Formula  Symmetry  Theory  ab-plane electron-phonon resistivity at 300 K [μΩ cm]  Phonon contribution to the c-axis resistivity at 300 K [μΩ cm]  EPC constant λ  Electron mean free path at 300 K [nm]
Zn4BaGe2Si  P4/mmm  DFT-r2SCAN  42.31  49.00  0.496  6.237